GeSiO4 (P1), P1 order with 25% unlike pairs by r2SCAN+D3(BJ) (remark: doubtful: it includes the strain energy of another functional's geometry) => energy relative to the C2 order with 75% unlike pairs -8.645 meV/atom